DD-PBE0 on HSE06 geometries gives Mn on Ga's site next to a vacancy of N in wurtzite GaN (space group P63mc) (charge -1, spin 2, about C1 symmetry, nucleus: N with 4 Ga at 1.92 to 1.97 Å, 3.59 Å from the atom with the most spin, mean of 2 alike) (remark: may be spin-contaminated) an isotropic part of the nitrogen-14 hyperfine tensor of -5.12 MHz, a nitrogen-14 anisotropic hyperfine parameter (A∥ − a)/2 of -0.34 MHz, a ¹⁴N nuclear quadrupole coupling constant of -0.21 MHz and a Voronoi spin population of the atom of -0.038 electrons.
DD-PBE0 on HSE06 geometries predicts that the B-Y pair (B(Al)–Y(Al)) in wurtzite aluminum nitride (space group P63mc) (charge +1, spin 1/2, about Cs symmetry, nucleus: N with 1 B at 1.46 Å, 2 Al at 1.91 to 1.92 Å and 1 Y at 2.22 Å, 3.31 Å from the atom with the most spin) has an isotropic part of the nitrogen-14 hyperfine tensor of 0.90 MHz, a nitrogen-14 anisotropic hyperfine parameter (A∥ − a)/2 of 1.17 MHz, a ¹⁴N nuclear quadrupole coupling constant of 1.07 MHz and a Voronoi spin population of the atom of 0.019 electrons.